Computed values

Q: What does HSE give for Sc2Se2Te in Immm (+0.5% biaxial strain in the (001) plane)?
A: The calculated direct gap E_g,dir is 2.102 eV, the directionally averaged hole effective mass (harmonic mean) is 0.253 mₑ, the strain energy per atom is 0.508 meV per atom and the average in-plane stress (tensile positive) is 0.601 GPa.